Calculations on orthorhombic MgGaAl (Pnma) with r²SCAN yield a modulus of elasticity in shear of 30 GPa and a Young's modulus of elasticity of 77 GPa.

With r²SCAN, we obtain for MgMn2SnO6 (R3) a modulus of elasticity in shear of 78 GPa and a Young's modulus of elasticity of 203 GPa.

With r²SCAN, we obtain for antiperovskite Yb3SnO a modulus of elasticity in shear of 53 GPa and a Young's modulus of elasticity of 126 GPa.

Calculations on monoclinic Sn4SiS6 (Cc) with r²SCAN+rVV10 yield a modulus of elasticity in shear of 7 GPa and a Young's modulus of elasticity of 18 GPa.

With r²SCAN+rVV10, we obtain for monoclinic ordered Mg0.8Zn0.2Se (P21) a modulus of elasticity in shear of 18 GPa and a Young's modulus of elasticity of 49 GPa.

Calculations on tetragonal K5V3F14 (P4/mnc) with r²SCAN+U yield a modulus of elasticity in shear of 20 GPa and a Young's modulus of elasticity of 50 GPa.

With r²SCAN, we obtain for orthorhombic Mn3Os13 (Amm2) a modulus of elasticity in shear of 208 GPa and a Young's modulus of elasticity of 514 GPa.

With r²SCAN, we obtain for tetragonal Pb2SnO4 (P42/mbc) a modulus of elasticity in shear of 15 GPa and a Young's modulus of elasticity of 42 GPa.

With r²SCAN, we obtain for trigonal FeAs2O6 (P-31m) a modulus of elasticity in shear of 70 GPa and a Young's modulus of elasticity of 183 GPa.

With r²SCAN, we obtain for Mn2Pd5Cu (Cmmm) a modulus of elasticity in shear of 55 GPa and a Young's modulus of elasticity of 147 GPa.

With r²SCAN, we obtain for orthorhombic Ba3Zn4 (Immm) a modulus of elasticity in shear of 6 GPa and a Young's modulus of elasticity of 15 GPa.

Calculations on hexagonal SrLa2Ga6 (P6/mmm) with r²SCAN yield a modulus of elasticity in shear of 50 GPa and a Young's modulus of elasticity of 118 GPa.

With r²SCAN, we obtain for Ge2SeS (P21/m) a modulus of elasticity in shear of 14 GPa and a Young's modulus of elasticity of 35 GPa.

Calculations on monoclinic SrFe(PO4)F2 (P21/c) with r²SCAN+U yield a modulus of elasticity in shear of 43 GPa and a Young's modulus of elasticity of 113 GPa.

Calculations on double perovskite La2MgMnO6 with r²SCAN yield a modulus of elasticity in shear of 90 GPa and a Young's modulus of elasticity of 227 GPa.

With r²SCAN, we obtain for Gd(CN2)Cl (P21/m) a modulus of elasticity in shear of 41 GPa and a Young's modulus of elasticity of 106 GPa.